* HfSi2 (Cmcm, orthorhombic), decohesion between adjacent (110) planes, C49 structure, axes c < a < b, cut between atomic planes 0.70 Å apart, with Si outermost on both sides, reconstructed in a cell of 3.64 × 15.05 Å: PBEsol on rescaled r2SCAN geometries (remark: not checked against measurements; may be of another magnetic state; may depend on the slab's thickness; the slab may have begun to change phase, so it may depend on the thickness) work of cleavage into two relaxed surfaces with the energetically most favourable structure found at the r2SCAN level 4.07 J m-2
* SiO2 (P3121), cleavage on the (11-20) plane, α-quartz structure, a corrugated cut whose sides interlock by 1.41 Å, with O outermost on both sides: r2SCAN+rVV10 on r2SCAN geometries (remark: not checked against measurements; may depend on the slab's thickness; the slab may have begun to change phase, so it may depend on the thickness; the clean faces are a reconstruction, which may need heat to form) relaxed W_sep (1×1 cell, total for the two surfaces) 3.19 J m-2